Calculated properties

DFT-r2SCAN predicts that Ba3Sc2O7 (barium scandium oxide) (#139) has a bulk modulus B0 of 107 GPa.
DFT-r2SCAN gives intermetallic TiCoPt2 (#123) a bulk modulus B0 of 228 GPa.
DFT-r2SCAN predicts that Na8Si7O18 (R-3m) has a bulk modulus B0 of 131 GPa.
r2SCAN+rVV10 predicts that Zn2GeSiP4 (I-4) has a bulk modulus B0 of 91 GPa.